PBE0 run on beta-silicon nitride, phosphorus substituting for silicon adjacent to phosphorus substituting for silicon (remark: some electrons of P_Si–P_Si(-4) may be the host's own; P_Si–P_Si(-4) may not be converged; P_Si–P_Si(-6) may not be converged; some electrons of P_Si–P_Si(-6) may be the host's own) finished: (6-/4-) defect level above the top of the valence band = 6.03 eV
r2SCAN+rVV10 run on Sr5In2P6 (Pbam), (100) surface, ending in Sr over P and P finished: WF = 3.30 eV
r2SCAN with HSE06 band edges run on Cu₂HgSnSeS₃ (No. 8), copper monovacancy, in the growth limit that most favours this defect finished: ΔHf (EF = E_VBM + Eg/2) = 0.55 eV
DFT-HSE06 run on SrCuF₄ (No. 140), (1 0 1) facet, top layer F, then Cu, from the bulk band edges finished: ionisation energy = 9.00 eV